First-principles data

With r2SCAN with HSE06 band edges, we obtain for a TiCu2Al contact on InGaP2(110) (remark: this method failed its lab check) an n-type barrier height of 0.73 eV and a p-type barrier height of 1.01 eV. With r2SCAN with HSE06 band edges, we obtain for a NbCrN contact on InP(110) (remark: this method failed its lab check) an n-type barrier height of 0.44 eV and a p-type barrier height of 0.90 eV. With r2SCAN with HSE06 band edges, we obtain for a Tl contact on InGaAs2(001) (remark: this method failed a lab check: a barrier's change between two contacts on one III–V crystal; this method failed a lab check: a barrier's change between two nitrides or other such compounds on Si or Ge) an n-type barrier height of -0.03 eV and a p-type barrier height of 0.55 eV. Calculations on tetragonal CoSn2(101) on cubic InAs(110) with r2SCAN+rVV10 with HSE06 band edges (remark: this method failed a lab check: a barrier's change between two metals on one substrate) yield an n-type barrier height of -0.45 eV and a p-type barrier height of 0.74 eV. With r2SCAN+rVV10 with HSE06 band edges, we obtain for a TaN(110) contact to WSSe monolayer (S side down) (remark: this method failed a lab check: a barrier's change between two contacts, against spectra) an n-type barrier height of 0.409 eV and a p-type barrier height of 1.521 eV. Calculations on a PdGe contact on β-Ga2O3(100) with r2SCAN with HSE06 band edges (remark: this method failed its lab check) yield an n-type barrier height of 0.38 eV and a p-type barrier height of 3.81 eV. With r2SCAN+rVV10 with HSE06 band edges, we obtain for anatase-structured TiO2(101) covered by Cd(0001) an n-type barrier height of 0.17 eV. With r2SCAN with HSE06 band edges, we obtain for a ScSi contact on ZnO(0001) (remark: this method failed its lab check) an n-type barrier height of -0.07 eV and a p-type barrier height of 2.57 eV. Calculations on a Rh(110) contact to phosphorene monolayer with r2SCAN+rVV10 with HSE06 band edges (remark: the sheet didn't stay whole; this method failed a lab check: a barrier's change between two contacts, against spectra) yield an n-type barrier height of 0.645 eV and a p-type barrier height of 0.872 eV. Calculations on I4/mmm ZrAl3(001) on P4/nmm ThOTe(001) with r2SCAN+rVV10 with HSE06 band edges (remark: this method failed a lab check: a barrier's change between two metals on one substrate) yield an n-type barrier height of -0.33 eV and a p-type barrier height of 0.87 eV. Calculations on fcc Cu(110) on trigonal CaZn2As2(0001) with r2SCAN+rVV10 with HSE06 band edges (remark: this method failed a lab check: a barrier's change between two metals on one substrate) yield an n-type barrier height of 0.87 eV and a p-type barrier height of 0.35 eV. With HSE06, we obtain for Ti5Si3(10-11)/Si(001) junction with Zr replacing Ti at the interface (incorporated dose: 1.69x10^14 at/cm2) (remark: an idealized interface; the same calculation in r2SCAN failed its lab check) an electron Schottky barrier height of 0.12 eV and a p-type SBH of 1.03 eV. With r²SCAN, we obtain for TiSi(111)/Si(001) junction with Ni replacing Ti at the interface (incorporated dose: 1.12x10^14 at/cm2) (remark: another sort of site lies lower; an idealized interface; this method failed its lab check) an electron Schottky barrier height of 0.39 eV and a p-type SBH of 0.39 eV. With r2SCAN with HSE06 band edges, we obtain for a LaZn5 contact on ZnO(0001) (remark: this method failed its lab check) an n-type barrier height of -0.55 eV and a p-type barrier height of 3.05 eV. With HSE06, we obtain for the interface of C49-TiSi2(010) on Si0.5Ge0.5(001) (remark: an idealized interface; the same calculation in r2SCAN failed its lab check) an electron Schottky barrier height of 0.53 eV and a p-type SBH of 0.40 eV. Calculations on orthorhombic SrRuO3(010) on orthorhombic Sr3P4(110) with r2SCAN+rVV10 with HSE06 band edges (remark: this method failed a lab check: a barrier's change between two metals on one substrate) yield an n-type barrier height of 0.96 eV and a p-type barrier height of 0.54 eV. With r2SCAN with HSE06 band edges, we obtain for a Sc3RuC4 contact on AlN(0001) (remark: this method failed its lab check) an n-type barrier height of 2.54 eV and a p-type barrier height of 3.07 eV. With r2SCAN with HSE06 band edges, we obtain for a Mo2C contact on AlGaAs2(110) (remark: this method failed a lab check: a barrier's change between two contacts on one III–V crystal; this method failed a lab check: a barrier's change between two nitrides or other such compounds on Si or Ge) an n-type barrier height of 0.59 eV and a p-type barrier height of 1.15 eV. Calculations on I4/mmm TiH2(112) on P-4m2 Si3Ge(112) [diamond structure (110)] with r2SCAN+rVV10 with HSE06 band edges (remark: this method failed a lab check: a barrier's change between two metals on one substrate) yield an n-type barrier height of 0.65 eV and a p-type barrier height of 0.18 eV. With r2SCAN+rVV10 with HSE06 band edges, we obtain for Pm-3m NbRh3(111) on R-3c Al2O3(0001) (remark: this method failed a lab check: a barrier's change between two metals on one substrate) an n-type barrier height of 4.06 eV and a p-type barrier height of 4.14 eV. Calculations on In_Ge substitutional defect at the interface between Al(001) and Ge(001) (incorporated dose: 1.55x10^14 at/cm2) with HSE06 (remark: an idealized interface; the same calculation in r2SCAN failed its lab check) yield an electron Schottky barrier height of 0.52 eV and a p-type SBH of 0.23 eV. Calculations on a Hf3Si2 contact on GaAs(110) with r2SCAN with HSE06 band edges (remark: this method failed a lab check: a barrier's change between two contacts on one III–V crystal; this method failed a lab check: a barrier's change between two nitrides or other such compounds on Si or Ge) yield an n-type barrier height of 0.53 eV and a p-type barrier height of 0.69 eV. With r2SCAN+rVV10 with HSE06 band edges, we obtain for C2/c Ta6S(001) on P42/mnm MgF2(101) (remark: this method failed a lab check: a barrier's change between two metals on one substrate) an n-type barrier height of 2.37 eV and a p-type barrier height of 7.26 eV. With r2SCAN+rVV10 with HSE06 band edges, we obtain for tetragonal MoSi2(101) on monoclinic HgCdO2(11-1) (remark: this method failed a lab check: a barrier's change between two metals on one substrate) an n-type barrier height of -0.09 eV and a p-type barrier height of 1.94 eV. Calculations on a-Si0.9Ga0.1O1.67N0.19/4H-SiC with r2SCAN with hybrid band edges (remark: a learned potential made the glass; this method failed a lab check: barrier for electrons) yield a CBO (Si0.9Ga0.1O1.67N0.19 minus 4H-SiC) of 2.291 eV. With r2SCAN+rVV10 with HSE06 band edges, we obtain for TaN(10-11) [P-6m2] on cubic La2O3(110) (remark: this method failed a lab check: a barrier's change between two metals on one substrate) an n-type barrier height of 0.47 eV and a p-type barrier height of 4.44 eV. With r2SCAN+rVV10 with HSE06 band edges, we obtain for L12 VIr3(111) on SnSe(100) [Pnma] (remark: this method failed a lab check: a barrier's change between two metals on one substrate) an n-type barrier height of 0.18 eV and a p-type barrier height of 0.80 eV. Calculations on a RhSn2 contact on Si(001) with r2SCAN with HSE06 band edges (remark: this method failed its lab check) yield an n-type barrier height of 0.65 eV and a p-type barrier height of 0.47 eV. With r2SCAN with hybrid band edges, we obtain for a-Lu0.7Al0.3O1.5/4H-SiC (remark: a learned potential made the glass; this method failed a lab check: barrier for electrons) a CBO (Lu0.7Al0.3O1.5 minus 4H-SiC) of 0.571 eV. Calculations on bcc Cr(100) on cubic AlP(110) with r2SCAN+rVV10 with HSE06 band edges (remark: this method failed a lab check: a barrier's change between two metals on one substrate) yield an n-type barrier height of 0.78 eV and a p-type barrier height of 1.48 eV. With r2SCAN with HSE06 band edges, we obtain for a ScRh contact on SiGe(001) (remark: this method failed its lab check) an n-type barrier height of 0.44 eV and a p-type barrier height of 0.59 eV. With r2SCAN+rVV10 with HSE06 band edges, we obtain for Ti-terminated PbTiO3(100) covered by Cd(0001) an n-type barrier height of 0.55 eV.